Computed values

magnesium oxide, B_Mg-Ti_Mg pair, net charge +3 e / r2SCAN meta-GGA (remark: such values missed their lab check, which had only other elements) / initial-state Mg 2p BE shift vs. the perfect crystal (avg. of 2 atoms, 3.6 Å from defect center): 1.29 eV / Mg 2p XPS binding energy shift from the pristine host (initial-state approximation, one atom 4.2 Å away from the defect center): 1.28 eV